(100) face of Si0.5Ge0.5 with a dimer reconstruction of 2×1 periodicity and one chemisorbed chlorine per dimer atom, recoil ejection of Cl from the surface, kick 50° from the outward normal at a random open azimuth to the Cl atom, which has 1 Cl-Ge bond to the surface and is outermost, 1.22 nm² cell at 0 K by PBEsol on r²SCAN geometries (remark: not checked against measurements) => neutral Cl removal energy at frozen geometry 3.80 eV
bare Mo(211), recoil ejection of Mo from the surface, kick along the outward normal to the Mo atom, which has 8 Mo-Mo bonds to the surface and is outermost, 0.97 nm² cell at 0 K by RPBE on r²SCAN geometries (remark: the same calculation in r2SCAN missed its lab check on differences between elements' cohesive energies) => neutral Mo removal energy at frozen geometry 6.62 eV
bare rutile GeO2(110), recoil ejection of O from the surface, kick along the outward normal to the O atom, which has 2 O-Ge bonds to the surface and is outermost, 1.07 nm² cell at 0 K by r²SCAN+rVV10 on r²SCAN geometries (remark: not checked against measurements) => neutral O removal energy at frozen geometry 6.58 eV
bare p(2×2) buckled-dimer (100) surface of silicon modified by adding 10.2 fluorine atoms per square nanometer, recoil ejection of F from the surface, momentum imparted along the outward normal to the topmost atom, F, held to the surface by 1 F-Si bond, 1.18 nm² surface cell at 0 K by PBEsol on r²SCAN geometries (remark: the same calculation in r2SCAN missed its lab check on differences between elements' cohesive energies) => neutral F removal energy at frozen geometry 6.07 eV
clean W(110) + 7.1 Cl/nm², recoil ejection of Cl from the surface, topmost Cl, bonded to 3 W atoms of the slab, initial velocity along the outward normal, 0.85 nm² supercell, T = 0 K by RPBE on r²SCAN geometries (remark: the same calculation in r2SCAN missed its lab check on differences between elements' cohesive energies) => neutral Cl removal energy at frozen geometry 3.48 eV
clean Ru(0001) + 4.0 H/nm², recoil ejection of H from the surface, topmost H, bonded to 3 Ru atoms of the slab, initial velocity along the outward normal, 0.76 nm² supercell, T = 0 K by RPBE on r²SCAN geometries (remark: the same calculation in r2SCAN missed its lab check on differences between elements' cohesive energies) => neutral H removal energy at frozen geometry 2.75 eV
amorphous SiO2 with 4.1 Si-CH3 per nm², recoil ejection of CH3 from the surface, T = 0 K, supercell area 1.45 nm², outward normal recoil of the whole CH3 species, with its C atom 0.82 Å deeper than the topmost atom and 1 C–Si bond to the surface by HSE06 on r²SCAN geometries (remark: not checked against measurements; a learned potential made the glass) => ΔE for removal of neutral CH3 to infinity (all atoms frozen) 4.51 eV
bare amorphous HfO2, recoil ejection of O from the surface, topmost O, bonded to 2 Hf atoms of the slab, initial velocity along the outward normal, 1.19 nm² supercell, T = 0 K by RPBE on r²SCAN geometries (remark: not checked against measurements; a learned potential made the glass) => neutral O removal energy at frozen geometry 9.02 eV
β-Si3N4(0001) with 6.0 Cl and 6.0 NH per nm², recoil ejection of NH from the surface, kick along the outward normal to the group NH as a whole, which has 2 N-Si bonds to the surface and whose N lies 1.88 Å below the highest atom, 1.50 nm² cell at 0 K by RPBE on r²SCAN geometries (remark: not checked against measurements) => ΔE for removal of neutral NH to infinity (all atoms frozen) 6.62 eV
bare TaC(100), recoil ejection of C from the surface, kick along the outward normal to the C atom, which has 5 C-Ta bonds to the surface and is outermost, 0.79 nm² cell at 0 K by RPBE on r²SCAN geometries (remark: not checked against measurements) => neutral C removal energy at frozen geometry 8.32 eV
bare MgO(100) slab, recoil ejection of O from the surface, kick 25° from the outward normal at a random open azimuth to the O atom, which has 5 O-Mg bonds to the surface and is outermost, 1.41 nm² cell at 0 K by r2SCAN (remark: not checked against measurements) => neutral O removal energy at frozen geometry 9.51 eV
bare TiN(100) slab, recoil ejection of Ti from the surface, Ti bonded to 5 N atoms of the slab and 0.16 Å lower than the highest atom, initial velocity along the outward normal, 0.71 nm² supercell, T = 0 K by RPBE on r²SCAN geometries (remark: not checked against measurements; the free atom's calculated spin isn't the real one's) => neutral Ti removal energy at frozen geometry 8.89 eV
bare zinc-blende ZnS(110), recoil ejection of S from the surface, kick along the outward normal to the S atom, which has 3 S-Zn bonds to the surface and lies 0.01 Å below the highest atom, 1.22 nm² cell at 0 K by r²SCAN+rVV10 on r²SCAN geometries (remark: not checked against measurements) => neutral S removal energy at frozen geometry 6.87 eV
bare cubic TaN(100), recoil ejection of N from the surface, kick along the outward normal to the N atom, which has 5 N-Ta bonds to the surface and is outermost, 0.77 nm² cell at 0 K by PBEsol on r²SCAN geometries (remark: not checked against measurements) => neutral N removal energy at frozen geometry 8.16 eV
monolayer of MoS2, with one top S in 16 missing, recoil ejection of S from the surface, topmost S, bonded to 3 Mo atoms of the slab, initial velocity along the outward normal, 1.40 nm² supercell, T = 0 K by HSE06 on r²SCAN geometries (remark: not checked against measurements) => neutral S removal energy at frozen geometry 6.14 eV